formula & theory & result \\
\hline
an adatom of vanadium on free-standing monolayer 2H-MoS2 & rev-vdW-DF2 & stable charge state at midgap Fermi level 0.00 e \\
vanadium on Ti's site in free-standing monolayer TiS3 & HSE06 hybrid DFT & stable charge state at midgap Fermi level 0.00 e; sole stable charge state 0.00 e \\
N adatom on freestanding monolayer 1T-PtS2 & HSE06 hybrid DFT & stable charge state at midgap Fermi level 0.00 e; q_max (stable charge states) 1 e; lowest accessible stable charge state q -1 e \\
freestanding 2H-phase WSe2 monolayer with one W atom replaced by Mo under 2% in-plane biaxial compression & HSE06 hybrid DFT & stable charge state at midgap Fermi level 0.00 e; sole stable charge state 0.00 e \\
Nb_In in free-standing monolayer InSe & HSE06 hybrid DFT & stable charge state at midgap Fermi level 0.00 e; q_max (stable charge states) 1 e; lowest accessible stable charge state q 0.00 e \\
S on Sb's site in free-standing monolayer antimonene (buckled honeycomb) & dielectric-dependent range-separated hybrid r2SCAN & stable charge state at midgap Fermi level 0.00 e; q_max (stable charge states) 1 e; lowest accessible stable charge state q -1 e \\
coplanar Se_S–V_S defect pair in 2D 2H-WS2 (free-standing monolayer) & r2SCAN+rVV10 & stable charge state at midgap Fermi level 0.00 e \\
single indium atom adsorbed on a suspended GaSe monolayer & rev-vdW-DF2 & stable charge state at midgap Fermi level 1 e \\
O on B's site beside O on N's site in free-standing monolayer h-BN & r2SCAN+rVV10 & stable charge state at midgap Fermi level 0.00 e \\